Within PBEsol, monoclinic Zn2InGa3Te8 (#5) (remark: doubtful) is found to have an electron effective mass m* of 0.12 m_e.
As substituting for Si (site 7 of 7) in Sn3Si7 (R3m) (4.76% As) was studied in PBEsol, where its near-Fermi-level density of states (DOS, window half-width ≈ 0.4 eV) equals 0.132 states/eV per atom.